First-principles data

amorphous InGaZnO_x (In/Ga/Zn molar ratio 2/3/1), O atom (neighbours Ga at 1.83 Å (which has 4 O), Zn at 1.93 Å (4 O), Zn at 2.02 Å (4 O), Zn at 2.19 Å (5 O)), pristine, quenched model 2 / HSE06 ΔSCF on r2SCAN geometries (remark: not checked against measurements; a learned potential made the glass) / O 1s XPS binding energy shift vs. the mean over O atoms in the defect-free film 0.65 eV
amorphous InGaZnO_x (In/Ga/Zn molar ratio 1/2/1), O atom (neighbours Ga at 1.84 Å (which has 4 O), Ga at 1.85 Å (4 O), Zn at 1.99 Å (4 O)), pristine, quenched model 1 / HSE06 ΔSCF on r2SCAN geometries (remark: not checked against measurements; a learned potential made the glass) / O 1s XPS binding energy shift vs. the mean over O atoms in the defect-free film 0.21 eV
a-InGaZnO₄ model prepared by cooling at 270 K/ps, O atom (neighbours Ga at 1.88 Å (which has 5 O), In at 2.15 Å (5 O), Ga at 2.15 Å (5 O); 2.63 Å from the defect) at an O vacancy holding one H (charge +1; as H on metal; the missing O was bonded to 1 In, 1 Ga and 2 Zn; nearest metals Ga at 1.9 Å, In at 2.2 Å, Zn at 2.3 Å, Zn at 2.5 Å and Zn at 3.6 Å) / LAK ΔSCF on r2SCAN geometries (remark: not checked against measurements; a learned potential made the glass; includes a lasting rearrangement of the glass; without the cell's charged background, about 0.2 eV higher per unit of positive charge) / O 1s XPS binding energy shift vs. the mean over O atoms in the defect-free film -0.23 eV
β-Si₃N₄(0001) slab terminated by 6.0 NH₂ and 6.0 NH per square nanometer of surface, O atom (in C5HF6O2, which has no bond to the surface; bonded to C; accepting an H bond from N; one of 2 alike) of reacted hexafluoroacetylacetone (enol) (split into C5HF6O2 (with no bond to the surface) and H (on N)), surface concentration Γ = 0.67 nm⁻² / PBEsol ΔSCF on r2SCAN+rVV10 geometries (remark: not checked against measurements; other products may be lower) / core-level O 1s binding-energy shift (relative to O bonded to C in gaseous Hhfac) -3.76 eV
O-enriched TiN(001)/monoclinic ZrO₂(010)/TiN(001) heterostructure (O excess of 5.5 nm⁻²), O atom (bonded to 1 Ti at 1.77 Å and 1 Zr at 1.99 Å with an angle of 143°; 3.9 Å from the defect's centre; 1.8 Å into the monoclinic ZrO2(010) from the electrode's outer plane) at Al on Zr's site (3.4 Å into the monoclinic ZrO2(010) from the electrode's outer plane) in a stack / LAK ΔSCF on r2SCAN geometries (remark: atoms' shifts narrowly missed their lab check; one small model of the interface; includes a wider rearrangement of the stack; atoms move off their sites; the shift's zero is unsure by a few tenths of an eV) / O 1s binding energy minus its mean over atoms 3 to 5.5 Å from the metal in monoclinic ZrO₂(010) without the defect -0.85 eV
α-cristobalite SiO2(101) with 4.9 single silanols per nm², O atom (in C13H17HfO4; bonded to 2 O) of the adsorbed product of the step O-Hf(MeCp)2(OMe)* + O3 → O-Hf(MeCp)(OMe)(MeCpO3)* (earlier: Hf(MeCp)2Me(OMe) binds at O-H and loses Me as CH4), coverage 0.61 per nm² / r2SCAN ΔSCF on r2SCAN+rVV10 geometries (remark: not checked against measurements; the product may have lower forms; less sure, as electrons probably drifted into a level that the hole pulls down) / core-level O 1s binding-energy shift (relative to O bonded to 2 O in gaseous O3) -7.16 eV / final-state (screening) part of the O 1s shift (relative to O bonded to 2 O in gaseous O3) -2.49 eV
monoclinic HfO₂ in P2₁/c, No. 14, S-for-O substitution (S(O)), charge 0, on the O site with 3 Hf at 2.04 to 2.14 Å, atom: O with 3 Hf at 2.03 to 2.25 Å, 2.8 Å from the defect / HSE06 ΔSCF on r2SCAN geometries (remark: such values missed their lab check) / O 1s XPS chemical shift vs. the equivalent site in the defect-free crystal -0.30 eV / O 1s binding energy minus its site-averaged value in the defect-free lattice -0.56 eV
a-HfO₂/a-SiO₂ stack, O atom (bonded to 4 Hf at 2.07 to 2.31 Å; 5.6 Å into the amorphous HfO2 from the interface) in a stack / HSE06 ΔSCF (remark: atoms' shifts narrowly missed their lab check; one small model of the interface) / O 1s BE shift (reference: mean peak position inside the amorphous HfO₂ film) -0.07 eV
amorphous InGaZnO_x (In/Ga/Zn molar ratio 2/1/1), O atom (neighbours In at 2.05 Å (which has 5 O), In at 2.09 Å (6 O), In at 2.29 Å (4 O); 2.26 Å from the defect) at an O vacancy holding one H (charge -1; as H on metal; the missing O was bonded to 3 In and 1 Zn; nearest metals Ga at 1.6 Å, In at 1.7 Å, In at 2.4 Å, Zn at 3.0 Å and In at 3.6 Å) / r2SCAN ΔSCF (remark: not checked against measurements; a learned potential made the glass; metals trap two of the electrons, and in HSE06 such forms are almost never as stable as charge +1; without the cell's charged background, about 0.2 eV higher per unit of positive charge) / O 1s XPS binding energy shift vs. the mean over O atoms in the defect-free film -1.00 eV
Ga₂O₃ with an amorphous structure, O atom (neighbours Ga at 1.80 Å (which has 4 O), Ga at 1.87 Å (4 O), Ga at 1.93 Å (4 O); 2.11 Å from the defect) at an O vacancy holding one H (charge -1; as H on metal; the missing O was bonded to 3 Ga; nearest metals Ga at 1.6 Å, Ga at 1.9 Å, Ga at 2.4 Å, Ga at 3.2 Å and Ga at 3.5 Å) / HSE06 ΔSCF on r2SCAN geometries (remark: not checked against measurements; a learned potential made the glass; metals trap two of the electrons, and in HSE06 such forms are almost never as stable as charge +1; without the cell's charged background, about 0.2 eV higher per unit of positive charge) / O 1s XPS binding energy shift vs. the mean over O atoms in the defect-free film 0.10 eV
indium zinc oxide (amorphous, 1 In per 1 Zn), O atom (neighbours In at 2.09 Å (which has 4 O), In at 2.12 Å (5 O), In at 2.19 Å (6 O), Zn at 2.30 Å (5 O); 2.5 Å from the defect) at interstitial H (charge -1; as H on metal; nearest metals In at 2.0 Å, In at 2.0 Å, Zn at 2.8 Å, In at 2.9 Å and In at 3.8 Å) / r2SCAN ΔSCF (remark: not checked against measurements; a learned potential made the glass; usually not the lowest form at this charge; without the cell's charged background, about 0.2 eV higher per unit of positive charge) / O 1s XPS binding energy shift vs. the mean over O atoms in the defect-free film -0.48 eV
amorphous HfO2 on monolayer WSe2, O atom (bonded to 3 Hf at 2.03 to 2.26 Å; 4.9 Å into the amorphous HfO2 from the interface) in a stack / HSE06 ΔSCF on HSE06+D3(BJ) geometries (remark: atoms' shifts narrowly missed their lab check; one small model of the interface) / O 1s BE shift (reference: mean peak position inside the amorphous HfO₂ film) -0.30 eV